DFT results

Ni6Co6H5 [#164] | r²SCAN (remark: the magnetic order is undecided) | maximum magnetic moment on an individual atom: 1.97 μ_B | magnetic polarization J: 1.01 T | magnitude of the spin polarisation P at the Fermi energy: 36 % | min(E_non-FM) − EFM: 0.0 meV per magnetic atom